First-principles data

Crystal  Space group  Case  Method  Remark  Result
zinc blende indium phosphide  F-43m  substitutional Gd on the In site, neutral charge state  r²SCAN  -  direction-independent on-site spring constant k of gadolinium 10.0 eV/Å²
[Ga(NO₃)(OH)(H₂O)₄]+ in water  -  octahedral, singlet, ligand bound by 1 O; ligand, in any protonation state: nitrate  B3LYP-D4/C-PCM with no outer waters  -  Ga–ligand bond length (O donor) 2.055 angstrom; Ga–OH bond length 1.848 angstrom; shortest Ga–O(water) distance 2.023 angstrom; length of the longest gallium–water bond 2.056 angstrom
CH₂ adsorbed on H-terminated Si(111), with one H on each top Si atom  -  coverage 0.87 per nm², reacted: CH3 (with H from the surface, on Si)  ωB97M-V//r2SCAN+rVV10  not checked against measurements  energy of reactive adsorption from the gas phase, negative for exothermic adsorption -5.04 eV
gaseous RuCpH  -  name: (cyclopentadienyl)hydridoruthenium  r2SCAN-D4//ωB97X-D3(BJ)  not checked against measurements; a ground state's spin is unsure  EA (adiabatic) 0.62 eV; vertical detachment energy of the anion 0.83 eV
MoSi₂ (molybdenum disilicide)  I4/mmm  freestanding (110) thin film (t = 0.68 nm), 3 atomic layers thick, top surface covered by an ordered nitrogen overlayer at 5.6 atoms nm⁻²  PBEsol on rescaled r2SCAN geometries  -  density of states at the Fermi energy per conductor atom 0.352 states/(eV atom)
perovskite polymorph of SrTiO₃  -  (110) film, -1% biaxial epitaxial strain, Cm phase, apc ≤ bpc  PBEsol  the same calculation in r2SCAN+rVV10 missed its lab check; functionals disagree on whether it's polar; the cell is polar, so this may be a frozen ferroelectric's response; its symmetry isn't settled; r2SCAN+rVV10 missed a lab check of how strain shifts anatase's soft mode; omits the quantum motion that keeps real SrTiO3 non-polar  a-axis soft-mode frequency 25 cm⁻¹; soft-mode wavenumber along b 25 cm⁻¹; soft-mode frequency ωs in the c direction 77 cm⁻¹; relative weight of the soft mode in the phonon part of the permittivity (E ∥ a) 0.63; relative weight of the soft mode in the phonon part of the permittivity (E ∥ b) 0.65; soft-mode fraction of the ionic dielectric constant along c 0.98
bare α-Al2O3(0001)  -  surface O atom (bonded to 3 Al, and to Hf of the adsorbate; level with the adsorbate-free surface's top heavy atom; one of 3 alike) beside intact adsorbed HfI4, coverage 0.73 per nm²  r2SCAN ΔSCF on r2SCAN+rVV10 geometries  its lab check passed, but had no case like this; at best metastable, as a reacted form is lower  EB(O 1s) (adsorbate-free surface E_vac = 0, calibrated to one experimental line) 536.34 eV; ΔEB(O 1s) relative to the substrate line 1.00 eV; initial-state component of the O 1s binding energy shift with respect to the substrate line 1.34 eV; ΔBE_final(O 1s) vs. substrate peak -0.34 eV
HF₂⁻-mediated Ge–O bond scission in the GeO₂ model cluster GeCl(OH)₂-OGeH₃ in water  -  explicit solvation by 3 further H2O, 1 mol dm⁻³ etchant, by an associative mechanism  ωB97M-V/SMD//B3LYP-D4  this method missed its lab check  G(product complex) − G(separated reactants) at 25 °C -11.1 kJ/mol
gaseous 1,3-dimethylimidazol-2-ylidene (IMe)  -  C atom (bonded to 3 H and N; one of 2 alike), isolated molecule  r2SCAN on r2SCAN+rVV10 geometries  -  ground-state QTAIM charge of C 0.37 e; Q_Bader of C (final state, incl. core-hole charge) -0.76 e
reaction Ir(C2H4)2Cp(g) + 19/2 H2(g) → Ir(s) + C2H4(g) + 7 CH4(g)  -  -  ωB97M-V with measured sublimation enthalpies  this method missed its lab check  enthalpy change of the reaction at 298 K -7.61 eV
HfO₂-covered Si(001)  -  Hf atom (bonded to 7 O at 2.05 to 2.25 Å; 5.9 Å into the amorphous HfO2 from the interface) in a stack  PBEsol ΔSCF on HSE06 geometries  atoms' shifts narrowly missed their lab check; one small model of the interface; a final state kept from drawing electrons into an empty level; the frozen core made Hf's shifts 21% too large in test molecules  Hf 4f chemical shift from the average binding energy in the bulk-like region of the amorphous HfO₂ 0.07 eV; initial-state contribution to the Hf 4f core-level shift relative to the mean line inside the amorphous HfO₂ 0.06 eV; final-state contribution to the Hf 4f core-level shift relative to the mean line inside the amorphous HfO₂ 0.01 eV
bixbyite indium oxide  -  substitutional Mo on the In site, In(C2) site, q = +3  PBEsol  -  Mo self-force constant along the softest principal axis 30.8 eV/Å²; on-site force constant of Mo along the intermediate principal axis 35.7 eV/Å²; on-site IFC of Mo (stiffest axis) 43.0 eV/Å²
formation of IrH(CH₂CHCH₂)(NH₂)(CO)₃ from Ir(CH₂CHCH₂)(CO)₃ and NH₃ by gas-phase oxidative addition  -  -  transition-state theory with Eckart tunneling on ωB97M-V//ωB97X-D3(BJ)  this method missed its lab check on rates; may be far slower at low pressure  log₁₀ of the second-order rate constant (cm³ molecule⁻¹ s⁻¹) in the infinite-pressure limit at 100 °C -38.4; log₁₀ of the second-order rate constant (cm³ molecule⁻¹ s⁻¹) in the infinite-pressure limit at 200 °C -33.1; log₁₀ of the second-order rate constant (cm³ molecule⁻¹ s⁻¹) in the infinite-pressure limit at 300 °C -29.5; log₁₀ of the second-order rate constant (cm³ molecule⁻¹ s⁻¹) in the infinite-pressure limit at 400 °C -27.0
a free-standing (110) film of 7 cation layers cut from monoclinic (P21/c) Hf0.5Zr0.5O2  -  Hf and Zr in alternate planes, bare  HSE06 on r2SCAN+rVV10 geometries  not checked against measurements; the k-mesh can miss a band edge  bulk-referenced EA on the higher-vacuum-level side of the slab 1.53 eV; depth of the bulk conduction band minimum below vacuum on the lower-vacuum-level side 1.40 eV
gaseous In(NHMe)  -  name: (methylamido)indium  r2SCAN-D4//ωB97X-D3(BJ)  not checked against measurements  vertical IE 7.77 eV; adiabatic ionisation energy 7.17 eV
1T-cobalt ditelluride  -  -  RPBE + Boltzmann transport with electron-phonon scattering  the same calculation in r2SCAN missed its lab check; without dispersion, so weakly bound layers or chains may lie too far apart  a-axis phonon-limited resistivity at 295 K 30.1 μΩ-cm; electrical resistivity due to phonon scattering at 295 K, current along c 79.0 μΩ-cm; 295 K lattice-scattering resistivity ρph (harmonic mean over the three principal axes) 37.9 μΩ-cm; λ_mfp at 295 K, from ρλ/ρe-ph 4.36 nm